DFT results

Crystal & Case & Method & Remark & Reaction energy (each species adsorbed separately) [eV] \\
\hline
reaction MoCp(CO)* → Mo(CO)* + (Cp)* on Mo(321) & - & RPBE//rev-vdW-DF2 & this method puts whole depositions too far uphill & 0.19 \\
reaction Ru(dmbd)(CO)2* → Ru(CO)2* + dmbd* on Ru(10-15) & dmbd: 2,3-dimethylbutadiene & optB88-vdW//rev-vdW-DF2 & this method puts whole depositions too far uphill; a bond is so stretched that an adsorbate may be little more than its pieces & -0.15 \\